AlH(N(CH3)2) adsorbed on Al-terminated Al3Ti(110)
functional: rev-vdW-DF2
minimum adsorbate–surface Al–Ti distance: 2.69 Å
shortest adsorbate-surface Al-Al bond length: 2.81 Å
minimum adsorbate–surface N–Al distance: 2.01 Å
intra-adsorbate Al–N bond length: 1.99 Å
intra-adsorbate C–N bond length: 1.48 Å
intra-adsorbate Al–H bond length: 1.61 Å

Al(CH3CH(CH3)O)I adsorbed on Al-terminated γ-TiAl(110)
functional: rev-vdW-DF2
minimum adsorbate–surface Al–Ti distance: 2.60 Å
shortest adsorbate-surface Al-Al bond length: 2.74 Å
minimum adsorbate–surface O–Al distance: 1.92 Å
internal C-C bond length of the adsorbate: 1.52 Å
intra-adsorbate Al–O bond length: 1.85 Å
intra-adsorbate C–O bond length: 1.47 Å